Computed values

[DFT (PBEsol)] Na2HgI4 (space group I-4), ε_biax = +2% in the (001) plane: calculated lowest direct band-gap energy E_dir = 2.186 eV